DFT results

Formula & System & Method & Remark & Result \\
\hline
Au(H$_{2}$O)$_{2}$+ + NO$_{3}$- = Au(NO$_{3}$)(H$_{2}$O) + H$_{2}$O (aqueous) & ligand, in any protonation state: nitrate & PBE0-D3(BJ)/SMD//B3LYP-D4 with no outer waters & the same calculation in ωB97M-V/SMD missed its lab check; the method's mean absolute error on like measurements is 8.8 log units & log K for binding at 25 °C 3.4 \\
conversion of [Ni(H$_{2}$O)$_{6}$]²⁺ to [Ni(C$_{2}$H$_{7}$NO)(H$_{2}$O)$_{4}$]²⁺ in water with uptake of one C$_{2}$H$_{7}$NO and loss of 2 H$_{2}$O & ligand, in any protonation state: ethanolamine & ωB97M-V/SMD//B3LYP-D4 with 12 explicit outer waters & this method missed its lab check; the method's mean absolute error on like measurements is 1.8 log units & log K for binding at 25 °C 6.8; standard Gibbs free energy of reaction at 25 °C -38.7 kJ mol⁻¹ \\
the aqueous equilibrium [InCl5(H2O)]²⁻ + Cl⁻ ⇌ [InCl6]³⁻ + H2O & - & PBE0-D3(BJ)/SMD//B3LYP-D4 with 12 explicit outer waters & the same calculation in ωB97M-V/SMD missed its lab check; the method's mean absolute error on like measurements is 2.2 log units & log K for binding at 25 °C -4.8 \\
the aqueous equilibrium [Mn(H2O)6]²⁺ + C2H2N3⁻ ⇌ [Mn(C2H2N3)(H2O)5]⁺ + H2O & ligand, in any protonation state: 1,2,4-triazole & ωB97M-V/SMD//B3LYP-D4 with 12 explicit outer waters & this method missed its lab check; the method's mean absolute error on like measurements is 1.8 log units & log K for binding at 25 °C 3.6; standard Gibbs free energy of reaction at 25 °C -20.6 kJ mol⁻¹ \\
binding of C$_{6}$H$_{4}$O$_{2}$²⁻ to [Al(H$_{2}$O)$_{6}$]³⁺ in water to give [Al(C$_{6}$H$_{4}$O$_{2}$)(H$_{2}$O)$_{4}$]⁺ and 2 H$_{2}$O & ligand, in any protonation state: catecholate & DLPNO-CCSD(T)/CBS//B3LYP-D4 plus ωB97M-V/SMD solvation with no outer waters & the same calculation in ωB97M-V/SMD missed its lab check; the method's mean absolute error on like measurements is 9.5 log units & log K for binding at 25 °C 41.4 \\
aqueous complexation reaction [Fe(H$_{2}$O)$_{6}$]³⁺ + NCS⁻ = [Fe(NCS)(H$_{2}$O)$_{5}$]²⁺ + H$_{2}$O & ligand, in any protonation state: thiocyanate & PBE0-D3(BJ)/SMD//B3LYP-D4 with no outer waters & the same calculation in ωB97M-V/SMD missed its lab check; the method's mean absolute error on like measurements is 8.8 log units & log K for binding at 25 °C 14.4 \\
the aqueous equilibrium [Cu(H2O)4]⁺ + C3H2O4²⁻ ⇌ [Cu(C3H2O4)(H2O)2]⁻ + 2 H2O & ligand, in any protonation state: malonate & PBE0-D3(BJ)/SMD//B3LYP-D4 with 12 explicit outer waters & the same calculation in ωB97M-V/SMD missed its lab check; the method's mean absolute error on like measurements is 2.2 log units & log K for binding at 25 °C 4.2 \\
the aqueous equilibrium [In(H2O)6]³⁺ + C3H2O4²⁻ ⇌ [In(C3H2O4)(H2O)4]⁺ + 2 H2O & ligand, in any protonation state: malonate & r2SCAN-D4/SMD//B3LYP-D4 with 12 explicit outer waters & the same calculation in ωB97M-V/SMD missed its lab check; the method's mean absolute error on like measurements is 1.9 log units & log K for binding at 25 °C 9.2 \\
reaction [Cu(CH$_{2}$N$_{5}$)(H$_{2}$O)] + CH$_{2}$N$_{5}$⁻ ⇌ [Cu(CH$_{2}$N$_{5}$)$_{2}$]⁻ + H$_{2}$O in aqueous solution & ligand, in any protonation state: 5-aminotetrazolate & ωB97M-V/SMD//B3LYP-D4 with no outer waters & this method missed its lab check; the method's mean absolute error on like measurements is 8.1 log units & log K for binding at 25 °C 7.6; standard Gibbs free energy of reaction at 25 °C -43.4 kJ mol⁻¹ \\
the aqueous equilibrium [Mg(H2O)6]²⁺ + C2H3O2⁻ ⇌ [Mg(C2H3O2)(H2O)5]⁺ + H2O & ligand, in any protonation state: acetate & r2SCAN-D4/SMD//B3LYP-D4 with 12 explicit outer waters & the same calculation in ωB97M-V/SMD missed its lab check; the method's mean absolute error on like measurements is 1.9 log units & log K for binding at 25 °C 2.0 \\
the aqueous equilibrium [Hg(H2O)6]²⁺ + C3H4N2 ⇌ [Hg(C3H4N2)(H2O)5]²⁺ + H2O & ligand, in any protonation state: imidazole & r2SCAN-D4/SMD//B3LYP-D4 with 12 explicit outer waters & the same calculation in ωB97M-V/SMD missed its lab check; the method's mean absolute error on like measurements is 1.9 log units & log K for binding at 25 °C 6.4 \\
formation of [Ru(C$_{2}$H$_{2}$N$_{3}$)(H$_{2}$O)$_{5}$]⁺ from [Ru(H$_{2}$O)$_{6}$]²⁺ and C$_{2}$H$_{2}$N$_{3}$⁻ with release of H$_{2}$O in aqueous solution & ligand, in any protonation state: 1,2,4-triazole & PBE0-D3(BJ)/SMD//B3LYP-D4 with no outer waters & the same calculation in ωB97M-V/SMD missed its lab check; the method's mean absolute error on like measurements is 8.8 log units & log K for binding at 25 °C 18.3 \\
the aqueous equilibrium [Co(H2O)6]³⁺ + F⁻ ⇌ [CoF(H2O)5]²⁺ + H2O & - & r2SCAN-D4/SMD//B3LYP-D4 with 12 explicit outer waters & the same calculation in ωB97M-V/SMD missed its lab check; the method's mean absolute error on like measurements is 1.9 log units & log K for binding at 25 °C 5.2 \\
aqueous-phase ligand substitution step [Cu(NH$_{2}$OH)(H$_{2}$O)$_{5}$]²⁺ + NH$_{2}$OH ⇄ [Cu(NH$_{2}$OH)$_{2}$(H$_{2}$O)$_{4}$]²⁺ + H$_{2}$O & ligand, in any protonation state: hydroxylamine & r2SCAN-D4/SMD//B3LYP-D4 with no outer waters & the same calculation in ωB97M-V/SMD missed its lab check; the method's mean absolute error on like measurements is 8.8 log units & log K for binding at 25 °C 5.6 \\
the aqueous equilibrium [Ru(NH3)3(H2O)3]²⁺ + NH3 ⇌ [Ru(NH3)4(H2O)2]²⁺ + H2O & - & ωB97M-V/SMD//B3LYP-D4 with 12 explicit outer waters plus a DLPNO-CCSD(T) correction found without them & the same calculation in ωB97M-V/SMD missed its lab check; the method's mean absolute error on like measurements is 2.3 log units & log K for binding at 25 °C 6.4 \\